Ge2Se3Sn2Te5 in P1 was studied in HSE06 (remark: doubtful: it includes the strain energy of another functional's geometry), where its energy of formation equals -0.15 eV per atom.
Within LDA, AsTeY in P4/nmm (under 4.5 GPa) is found to have a calculated band gap of 0.00 eV.
Within PBEsol, manganese sulfide (MnS) in Cmc2_1 (with the lattice vectors of MnSe) is found to have a net moment of 0.00 μB per atom.
intermetallic WPtRh in P4/nmm was studied in r²SCAN, where its volume equals 15.0 Å³ per atom.
Within HSEsol+SOC, As2La2O2PdZn in P-4m2 (+1.6% [100] uniaxial strain, lateral dimensions fixed) is found to have a density of states within about 0.2 eV of the Fermi level of 0.335 states/eV per atom, an energy relative to the unstrained cell of 2.356 meV/atom and a uniaxial stress, positive in tension of 2.561 GPa.
Within r²SCAN, Cs2TeCl4I2 in I4/mmm (at 1.5 GPa) is found to have a change in volume of -9.172 %.
Within HISS+SOC, Ge5SrTe6 in C2/m is found to have a calculated band gap of 1.18 eV.
tin mercury sulfide (SnHgS2) in P-3m1 was studied in r²SCAN, where its lattice constant a equals 3.657 Å, its lattice constant c equals 9.211 Å, its density equals 5.970 g/cm³ and its mean distance to the nearest neighbour equals 2.844 Å.